Simulation summary

Zr$_3$ZnN (space group No. 63); r2SCAN; per-axis rms displacement of Zr atoms from equilibrium at 298 K 0.065 Å; per-axis rms displacement of Zn atoms from equilibrium at 298 K 0.083 Å; per-axis rms displacement of N atoms from equilibrium at 298 K 0.069 Å
Zr$_4$O$_5$N$_2$ (space group No. 108); r2SCAN; per-axis rms displacement of Zr atoms from equilibrium at 298 K 0.056 Å; per-axis rms displacement of O atoms from equilibrium at 298 K 0.070 Å; per-axis rms displacement of N atoms from equilibrium at 298 K 0.063 Å
CoInGaO$_4$ (space group No. 74); r²SCAN+U; per-axis rms displacement of Co atoms from equilibrium at 298 K 0.071 Å; per-axis rms displacement of In atoms from equilibrium at 298 K 0.064 Å; per-axis rms displacement of Ga atoms from equilibrium at 298 K 0.063 Å; per-axis rms displacement of O atoms from equilibrium at 298 K 0.073 Å
Mn15O20Br6 (space group Fm-3m); r²SCAN+U; per-axis rms displacement of Mn atoms from equilibrium at 298 K 0.070 Å; per-axis rms displacement of O atoms from equilibrium at 298 K 0.077 Å; per-axis rms displacement of Br atoms from equilibrium at 298 K 0.095 Å
Li$_4$Be$_3$(PO$_4$)$_3$Br (space group No. 218); r2SCAN; per-axis rms displacement of Li atoms from equilibrium at 298 K 0.115 Å; per-axis rms displacement of Be atoms from equilibrium at 298 K 0.079 Å; per-axis rms displacement of P atoms from equilibrium at 298 K 0.065 Å; per-axis rms displacement of O atoms from equilibrium at 298 K 0.083 Å; per-axis rms displacement of Br atoms from equilibrium at 298 K 0.122 Å
double perovskite Bi$_2$FeCrO$_6$; r²SCAN+U; per-axis rms displacement of Bi atoms from equilibrium at 298 K 0.081 Å; per-axis rms displacement of Fe atoms from equilibrium at 298 K 0.072 Å; per-axis rms displacement of Cr atoms from equilibrium at 298 K 0.063 Å; per-axis rms displacement of O atoms from equilibrium at 298 K 0.085 Å
Sc$_2$RuSi$_2$ (space group No. 12); r2SCAN; per-axis rms displacement of Sc atoms from equilibrium at 298 K 0.077 Å; per-axis rms displacement of Ru atoms from equilibrium at 298 K 0.062 Å; per-axis rms displacement of Si atoms from equilibrium at 298 K 0.072 Å
Tutton salt Tl$_2$Ni(SO$_4$)$_2$·6H$_2$O; r²SCAN+U; per-axis rms displacement of Tl atoms from equilibrium at 298 K 0.179 Å; per-axis rms displacement of Ni atoms from equilibrium at 298 K 0.125 Å; per-axis rms displacement of H atoms from equilibrium at 298 K 0.190 Å; per-axis rms displacement of S atoms from equilibrium at 298 K 0.134 Å; per-axis rms displacement of O atoms from equilibrium at 298 K 0.165 Å
LaFeSi$_2$ (space group No. 63); r2SCAN; per-axis rms displacement of La atoms from equilibrium at 298 K 0.070 Å; per-axis rms displacement of Fe atoms from equilibrium at 298 K 0.079 Å; per-axis rms displacement of Si atoms from equilibrium at 298 K 0.080 Å
MgAs$_4$ (space group No. 92); r2SCAN; per-axis rms displacement of Mg atoms from equilibrium at 298 K 0.123 Å; per-axis rms displacement of As atoms from equilibrium at 298 K 0.096 Å
CsHoZnSe$_3$ (space group No. 63); r²SCAN+rVV10; per-axis rms displacement of Cs atoms from equilibrium at 298 K 0.146 Å; per-axis rms displacement of Ho atoms from equilibrium at 298 K 0.099 Å; per-axis rms displacement of Zn atoms from equilibrium at 298 K 0.115 Å; per-axis rms displacement of Se atoms from equilibrium at 298 K 0.102 Å
FeIn$_2$AlO$_6$ (space group No. 146); r²SCAN+U; per-axis rms displacement of Fe atoms from equilibrium at 298 K 0.063 Å; per-axis rms displacement of In atoms from equilibrium at 298 K 0.062 Å; per-axis rms displacement of Al atoms from equilibrium at 298 K 0.062 Å; per-axis rms displacement of O atoms from equilibrium at 298 K 0.070 Å